DD-r2SCANH predicts that LiH$_2$I in P2$_1$/m has a calculated smallest direct gap of 7.415 eV.
B1WC predicts that PbSb$_2$SnO$_6$ in R3 has a calculated smallest direct gap of 3.797 eV.
DFT-HSE06 gives SrCa$_2$SSe$_2$ in Immm ((001)-plane biaxial strain: -1.2%) a calculated smallest direct gap of 3.600 eV, a strain energy of 2.589 meV per atom and a direction-averaged in-plane stress σ$_{ip}$ (positive for tension) of -1.322 GPa.
PBE0 predicts that NaMgZnBO$_3$Br$_2$ in R3 has a calculated smallest direct gap of 6.099 eV, a VRH shear modulus G of 14.04 GPa, a modulus of elasticity (Hill average) of 37.07 GPa, an elastic stiffness c11 of 87.44 GPa, an elastic stiffness c12 of 33.47 GPa and an elastic stiffness c13 of 17.85 GPa.
DFT-PBEsol predicts that RbLiMgS$_2$ in I$\bar{4}$m2 has a calculated smallest direct gap of 3.318 eV.
DFT-HSE06 gives RbBe3ZnPAs2 in Pmm2 a calculated smallest direct gap of 1.098 eV and a harmonic mean of the directional hole effective masses of 0.292 m_0.
HISS predicts that In$_3$GaAsPSb$_2$ in Cm ((001)-plane biaxial strain: -1.5%) has a calculated smallest direct gap of 0.514 eV, a strain energy of 4.401 meV per atom and a direction-averaged in-plane stress σ$_{ip}$ (positive for tension) of -1.679 GPa.
DFT-HSE06 predicts that BeHgS$_2$ in Cm (under biaxial strain of +1.5% in the (001) plane, other dimensions fixed) has a calculated smallest direct gap of 2.031 eV.
LC-ωPBE predicts that Mg2CdZnS4 in I-42m has a calculated smallest direct gap of 8.487 eV.
DD-r2SCANH predicts that Li$_4$OBr$_2$ in I4/mmm has a calculated smallest direct gap of 7.859 eV.
DFT-HSE06 predicts that TiAuGa in F$\bar{4}$3m ((001)-plane biaxial strain: -3.6%) has a calculated smallest direct gap of 1.062 eV.
DFT-HSE06 gives ordered Al$_{0.5}$Ga$_{0.5}$N in Pmn2$_1$ a calculated smallest direct gap of 4.278 eV.
HSE06+D3 gives PH$_2$F$_3$ in Cmcm (under 1.5 GPa pressure) a calculated smallest direct gap of 8.479 eV.
vdW-DF3-opt2 gives TiRuAl2 in F-43m (at 4 GPa) a calculated smallest direct gap of 0.512 eV.
r2SCAN+D3(BJ) gives lithium scandium oxide (LiScO$_2$) in I$\bar{4}$2d a calculated smallest direct gap of 5.358 eV.
B3LYP predicts that BaSiP2O8 in C2/m (-3% uniaxial strain along [010], other dimensions held) has a calculated smallest direct gap of 7.829 eV.